First-principles data

1. the reaction CH3OH* → CH3O* + H* on Mo(321) precovered with 6.3 I per nm², 1.11 nm² cell: optB88-vdW//rev-vdW-DF2 (remark: the same calculation in rev-vdW-DF2 missed its lab check on clean surfaces' barriers; the layer rearranges into a higher form than its reference, and a lower one may exist; any barrier to entering the layer is left out) energy of the transition state relative to the gas-phase reactant -0.25 eV